Calculated properties

Task: estimate the HISS result for an N vacancy with added 2 H near the interface of Si3N4 on Si(001) (0.3 Å into the amorphous Si3N4 from interface 1) (remark: one site in one model; the same calculation in HSE06 missed its lab check).
Answer: +1/-1 CTL with respect to the VBM of Si 1.32 eV